Task: estimate the HISS result for ordered Ga0.8Al0.2N (space group No. 82).
Answer: minimum optical phonon frequency ω_min at the Γ point (imaginary modes negative) 210.5 cm-1

Task: estimate the GAM result for PbGe2SSeTe (space group No. 107) (on the lattice of Sn2PbSSeTe).
Answer: calculated band-gap energy 1.09 eV